Computed values

## amorphous SiO2 with 4.1 OH/nm², reaction O-H* + (O)2Si(OEt)2* → (O)3Si(OEt)* + EtOH (later ligand exchange; following O-H* + Si(OEt)4 → O-Si(OEt)3* + EtOH and then O-H* + O-Si(OEt)3* → (O)2Si(OEt)2* + EtOH; the grafted Si is bonded to two O of the surface), surface supercell of 1.45 nm²
RPBE//r2SCAN+rVV10 results
remark: not checked against measurements; one patch of a glass that a learned potential made
reaction energy to separated products at the most favorable site found: 1.04 eV

## P_Ti defect 4.7 Å beneath the Si-terminated (111) surface of C54-TiSi2, cell edges a₀ < b₀ < c₀
rev-vdW-DF2 results
remark: this method missed its lab check on pure metals; the clean surface is partly reconstructed
P-on-Ti defect formation energy E_f (chemical potentials: gas-phase PH3 − 3/2 H2 for P, elemental solid for Ti): 3.59 eV

## a-InZnO (In:Zn = 1:3), O atom (bonded to 1 In and 3 Zn at 1.98 to 2.18 Å), pristine structure from quench run 1
HSE06 on r2SCAN geometries results
remark: such values missed their lab check; a learned potential made the glass
¹⁷O quadrupolar coupling constant C_Q: 2.33 MHz

## gas-phase reaction Ti(CH3)2Cp2 → Ti(CH3)Cp2 + CH3
RPBE//PBE0-D3(BJ) results
298 K enthalpy of reaction: 146.7 kJ mol⁻¹